Computed values

hexagonal Pt3Pd3GeSi2 [P-62m]
functional: PET-OMat-S (machine-learned potential)
elastic stiffness c44: 63.51 GPa
ν (Hill average): 0.379
longitudinal sound speed in the polycrystalline material: 4.398 km s⁻¹
shear sound speed (polycrystalline): 1.943 km s⁻¹
θ_D from elastic constants: 263.8 K

cubic HfCoSi [F-43m]
functional: SevenNet-0 (machine-learned potential)
longitudinal sound speed in the polycrystalline material: 5.148 km s⁻¹
shear sound speed (polycrystalline): 2.488 km s⁻¹
θ_D from elastic constants: 330.1 K

hexagonal MgPb3 [P-6m2]
functional: PET-OMat-S (machine-learned potential)
arithmetic mean of the Voigt and Reuss shear moduli: 4.76 GPa
aggregate Young's modulus Y (VRH): 13.73 GPa
elastic stiffness c11: 51.32 GPa
elastic stiffness c12: 43.22 GPa
elastic stiffness c13: 29.51 GPa
elastic stiffness c33: 55.32 GPa

cubic HgFeAl4Se8 [F-43m], +2.25% (001) biaxial strain
functional: PBE
magnetic moment: 0.29 Bohr magnetons per atom

orthorhombic Ca2TiPbO6 [Amm2]
functional: SevenNet-l3i5 (machine-learned potential)
E_form: -2.31 eV per atom

In8TeSeS6 [Cm], -1% biaxial strain in the (010) plane
functional: r2SCAN
effective mass of electrons: 0.39 m_e

hexagonal VTaSe4 [P-6m2]
functional: PBEsol
magnetic moment: 0.14 Bohr magnetons per atom

rhombohedral Hf2CSi [R-3m], P = 4 GPa
functional: PBE
(V − V_0)/V_0: -2.353 %

orthorhombic Si3CGe2 [Imm2]
functional: PBEsol
longest C–X distance (X = first-shell neighbor): 2.045 angstrom

AlPb2NbO6 [Pmm2]
functional: MS2
volume: 12.3 Å3/atom

monoclinic Cs4ZnHgCl8 [Pm]
functional: LDA
remark: doubtful: it includes the strain energy of another functional's geometry
E_form: -1.73 eV per atom

orthorhombic InNbO4 [Cmmm]
functional: PBE
E_form: -2.27 eV per atom

NaLiTa2S6 [R32]
functional: SevenNet-l3i5+D3(BJ) (machine-learned potential)
E_form: -1.04 eV per atom

Ga4AlAsPSb3 [P1]
functional: HSE06
remark: doubtful: it includes the strain energy of another functional's geometry
energy relative to the P1 ordering with 80% unlike pairs: 3.547 meV per atom

orthorhombic Fe3NiB4 [Imm2], uniaxially strained by -1% along [001]
functional: MACE-MPA-0 (machine-learned potential)
energy relative to the unstrained structure: 0.863 meV per atom
tension-positive uniaxial stress: -3.568 GPa

AlSb [F-43m], +1% uniaxial strain along [111], other dimensions held
functional: r2SCAN
directionally averaged hole effective mass (harmonic mean): 0.201 m_e
experimental value: unstrained AlSb (F-43m): hole mass 0.4 m_e